Simulation summary

* Ru substituting for Mo in amorphous MoN, mean over sites: PBEsol on r2SCAN geometries (remark: not checked against measurements; a learned potential made the glass; only 2 sites gave a value; sites were chosen for an easy hop of the host's atom) binding energy to a neighbouring Mo vacancy (positive if they attract) 0.12 eV, activation energy of the vacancy hop relative to Mo's own (barrier difference less binding) -0.38 eV
* Ir substituting for Mo in amorphous Mo2C, mean over sites: RPBE on r2SCAN geometries (remark: not checked against measurements; a learned potential made the glass; some hops differ from the host atom's; sites were chosen for an easy hop of the host's atom) binding energy to a neighbouring Mo vacancy (positive if they attract) 0.20 eV, activation energy of the vacancy hop relative to Mo's own (barrier difference less binding) -0.24 eV
* Ru substituting for Mo in amorphous Mo2C, mean over sites: RPBE on r2SCAN geometries (remark: not checked against measurements; a learned potential made the glass; some hops differ from the host atom's; sites were chosen for an easy hop of the host's atom) binding energy to a neighbouring Mo vacancy (positive if they attract) 0.14 eV, activation energy of the vacancy hop relative to Mo's own (barrier difference less binding) -0.14 eV
* Cu substituting for Mo in amorphous Mo2C, mean over sites: DFT-r2SCAN (remark: not checked against measurements; a learned potential made the glass; sites were chosen for an easy hop of the host's atom) binding energy to a neighbouring Mo vacancy (positive if they attract) 0.23 eV
* Ir substituting for Mo in amorphous MoN, mean over sites: RPBE on r2SCAN geometries (remark: not checked against measurements; a learned potential made the glass; only 2 sites gave a value; sites were chosen for an easy hop of the host's atom) binding energy to a neighbouring Mo vacancy (positive if they attract) 0.34 eV